Calculations on SrBaNa<sub>2</sub>B<sub>2</sub>O<sub>6</sub> in Cm, no. 8 (-1% (100) biaxial strain) with PBEsol yield an energy relative to the unstrained structure of 1.365 meV/atom and an average in-plane stress (tensile positive) of -1.485 GPa.
Calculations on Zn<sub>2</sub>HgCdS<sub>4</sub> in I-42m, no. 121 (+1% [001] uniaxial strain) with Stillinger-Weber (force field) yield an energy relative to the unstrained structure of 0.438 meV/atom and a uniaxial stress (tension positive) of 0.637 GPa.
Calculations on Al<sub>4</sub>Ni<sub>2</sub>IrRu in Pmm2, no. 25 (+2.25% (001) biaxial strain) with r2SCAN (remark: doubtful) yield an energy relative to the unstrained structure of 14.61 meV/atom.
With PET-OMat-S (machine-learned potential), we obtain for Fe<sub>3</sub>Al (triiron aluminide) in Fm-3m, no. 225 (+1.5% [110] uniaxial strain) an energy relative to the unstrained structure of 0.735 meV/atom and a uniaxial stress (tension positive) of 1.399 GPa.
Calculations on K<sub>2</sub>OsBr<sub>6</sub> (potassium hexabromoosmate) in Fm-3m, no. 225 (+2% [111] uniaxial strain) with MACE-MPA-0 (machine-learned potential) yield an energy relative to the unstrained structure of 0.548 meV/atom and a uniaxial stress (tension positive) of 0.252 GPa.
Calculations on Ni<sub>5</sub>Co<sub>2</sub>Fe<sub>5</sub> in C2/m, no. 12 (+2.25% shear deformation between [010] and [001]) with EAM (force field) yield an energy relative to the unstrained structure of 1.794 meV/atom and a shear stress of 2.270 GPa.
With PET-MAD-S 1.6 (machine-learned potential), we obtain for ZnAg<sub>2</sub>SiO<sub>4</sub> in Pc, no. 7 (-1.6% (001) biaxial strain) an energy relative to the unstrained structure of 1.923 meV/atom and an average in-plane stress (tensile positive) of -1.424 GPa.
Calculations on Pb<sub>7</sub>SSe<sub>5</sub>Te in R3m, no. 160 (+3% [0001] uniaxial strain) with PBEsol yield an energy relative to the unstrained structure of 3.802 meV/atom and a uniaxial stress (tension positive) of 1.456 GPa.
With Stillinger-Weber (force field), we obtain for Zn<sub>5</sub>CdS<sub>6</sub> in R3, no. 146 (+4.5% [11-20] uniaxial strain) an energy relative to the unstrained structure of 10.12 meV/atom and a uniaxial stress (tension positive) of 3.696 GPa.
With r2SCAN, we obtain for L12 Cu<sub>3</sub>Pd (+0.75% [110] uniaxial strain) an energy relative to the unstrained structure of 0.284 meV/atom and a uniaxial stress (tension positive) of 1.099 GPa.
Calculations on BaCu2S2 in I4/mmm (+0.75% uniaxial strain along [110]) with PET-MAD-S 1.6 (machine-learned potential) yield an energy relative to the unstrained structure of 0.259 meV/atom and a uniaxial stress (tension positive) of 0.552 GPa.
With r²SCAN+rVV10, we obtain for Pt<sub>2</sub>HfSe<sub>5</sub>Te in P3m1, no. 156 (+0.75% (0001) biaxial strain) an energy relative to the unstrained structure of 1.375 meV/atom and an average in-plane stress (tensile positive) of 1.164 GPa.
With PET-MAD-S 1.6 (machine-learned potential), we obtain for Pb<sub>3</sub>Si<sub>3</sub>N<sub>8</sub> in P-6, no. 174 (-1.6% (0001) biaxial strain) an energy relative to the unstrained structure of 4.972 meV/atom and an average in-plane stress (tensile positive) of -3.775 GPa.
Calculations on Co<sub>7</sub>Nb<sub>2</sub> in C2/m, no. 12 (+0.8% (100) biaxial strain) with MACE-MPA-0 (machine-learned potential) yield an energy relative to the unstrained structure of 1.295 meV/atom and an average in-plane stress (tensile positive) of 2.045 GPa.
With r2SCAN, we obtain for Zn<sub>2</sub>Cd<sub>3</sub>Se<sub>3</sub>Te<sub>2</sub> in Cm, no. 8 (-0.75% [100] uniaxial strain) an energy relative to the unstrained structure of 0.355 meV/atom and a uniaxial stress (tension positive) of -0.445 GPa.
Calculations on Ge3Si4C3 in Cm (+1.5% biaxial strain in the (100) plane) with GFN1-xTB (tight binding) yield an energy relative to the unstrained structure of 4.604 meV/atom and an average in-plane stress (tensile positive) of 3.207 GPa.